At the r²SCAN-D4//ωB97X-D3(BJ) level, electron ionization of gaseous As(NH2)3 with neutral loss of As(NH2)2 to leave NH2⁺ and 2 free electrons (remark: not checked against measurements) shows a 0 K thermochemical threshold energy of 13.88 eV.
According to rev-vdW-DF2//r²SCAN+rVV10, an inhibitor layer of 3-hexyne (bound by hexyne → C6H9* + ½ H2) on bare (0001) face of cobalt (surface cell area 1.47 nm²) (remark: r2SCAN+rVV10 missed its lab check on layers' densities and losses) has a ΔE per molecule added, θ = 0 → 0.7 nm⁻² of -2.32 eV, a ΔE per molecule added, θ = 0.7 → 1.4 nm⁻² of -2.33 eV, a ΔE per molecule added, θ = 1.4 → 2 nm⁻² of -2.33 eV, a ΔE per molecule added, θ = 2 → 2.7 nm⁻² of -1.85 eV, a ΔE per molecule added, θ = 2.7 → 3.4 nm⁻² of -0.58 eV and a ΔE per molecule added, θ = 3.4 → 4.1 nm⁻² of 0.51 eV.
At the r²SCAN+rVV10 level, Mo(CO)6 adsorbed on a full inhibitor layer of butanoic acid (bound by nPrCOOH + OH* → C4H7O2* + H2O; 4.5 per nm²) on amorphous Al2O3 with 7.2 OH per 100 Å² of surface (surface cell area 1.11 nm²) (remark: not checked against measurements; one patch of a glass that a learned potential made; the slab has a lower form) shows a non-dissociative adsorption energy (negative if bound) of -0.50 eV.
At the RPBE//rev-vdW-DF2 level, the reaction Zn(C2H5)(acac)* → Zn(acac)* + C2H5* on Rh(111) (acac: acetylacetonate) (remark: this method puts whole depositions too far uphill) shows a reaction energy at infinite separation of the adsorbed species of -0.19 eV.
According to r²SCAN-D4//ωB97X-D3(BJ), the gas-phase dissociative electron attachment e⁻ + Mo(CO)5(OH2) → Mo(CO)4(OH2)⁻ + CO (remark: not checked against measurements) has a 0 K thermochemical threshold energy of 0.23 eV.
At the r2SCAN level, Al (Fm-3m) (in uniaxial strain normal to (111), lateral lattice held) shows a dilatation at 1.2% applied strain in tension of 1.2 %, a dilatation at 3% applied strain in tension of 3.0 %, a dilatation at 6% applied strain in tension of 6.0 %, a dilatation at 9% applied strain in tension of 9.0 %, a dilatation at 12% applied strain in tension of 12.0 % and a dilatation at 15% applied strain in tension of 15.0 %.
According to ωB97X-D3(BJ), gaseous RhCl(OH)⁻ (triplet, anion of: chloro(hydroxo)rhodium) has a vibrational wavenumber in the harmonic approximation (mode 1 out of 6, lowest first) of 111 cm-1, a vibrational wavenumber in the harmonic approximation (mode 2 out of 6, lowest first) of 119 cm-1, a vibrational wavenumber in the harmonic approximation (mode 3 out of 6, lowest first) of 288 cm-1, a vibrational wavenumber in the harmonic approximation (mode 4 out of 6, lowest first) of 498 cm-1, a vibrational wavenumber in the harmonic approximation (mode 5 out of 6, lowest first) of 612 cm-1 and a vibrational wavenumber in the harmonic approximation (mode 6 out of 6, lowest first) of 3916 cm-1.
According to HSE06, As substituting for Se in free-standing monolayer 1T-PtSe2 (remark: such sites, shapes and spins missed their lab check) has a total spin moment, charge state -1 of 0.0 μB, a distance from As to the nearest Pt atom, charge state q = -1 of 2.48 Å and a Bader partial charge on the As atom, cell charge -1 of 0.36 e.
According to RPBE, a 3-atom Mg cluster on bare TiN(111), ending in Ti (unreacted with the surface) (remark: the same calculation in r2SCAN+rVV10 missed its lab check; the slab's magnetism may be an artefact; the heaped form may be barely stable, or a saddle) has an energy of the heaped or upright form less the flat-lying form of 1.28 eV.
According to r²SCAN with HSE06 band edges, a magnesium substitutional on tin in rutile tin dioxide (remark: such peaks were too low in GaN) has an Eem (radiative h⁺ capture, initial charge -2) of 1.26 eV.
At the LDA level, h-GaN (layers fixed flat) with 25% Sc on the cation sublattice in fully substituted c-axis columns (no applied stress or strain, modeled with a Ga36Sc12N48 cell) shows a lattice parameter a of 3.390 Å and a lattice parameter c of 4.516 Å.
According to r²SCAN-D4//ωB97X-D3(BJ), TaO2(OH) → TaO(OH) + O (gas phase) (remark: not checked against measurements) has a bond cleavage energy at 0 K of 6.83 eV.